Calculations on rhombohedral Al1 Cu2 Pt1 Sc4 (space group R-3m) with PET-MAD-S 1.6 (machine-learned potential) yield a formation energy per atom of -0.6 eV/atom.
Calculations on rhombohedral Co4 Pt1 Rh2 (space group R3m) with r2SCAN yield a formation energy per atom of 0.0 eV/atom.
Calculations on h-yttrium indate with PBEsol yield a formation energy per atom of -2.6 eV/atom.
With LDA, we obtain for a 2D form of trigonal Mn1 O6 Pd2 (space group P-31m) (1-layer) (remark: doubtful: it includes the strain energy of another functional's geometry) a formation energy per atom of -1.0 eV/atom.
With r2SCAN, we obtain for Cr3OsS4 (space group P-1) a formation energy per atom of -0.4 eV/atom.
With r2SCAN, we obtain for Au2CuSn3 (space group Cmcm) a formation energy per atom of -0.1 eV/atom.
Experiment gives SmTl3 (Pm-3m) a formation enthalpy of -37.91 kcal/mol (AuCu3 type, 298 K, DTA). Calculations on SmTl3 (space group Pm-3m) with r2SCAN yield a formation energy per atom of -0.4 eV/atom.
With PBEsol, we obtain for hexagonal Mg1 Mn1 Se6 Zn4 (space group P-6) a formation energy per atom of -0.5 eV/atom.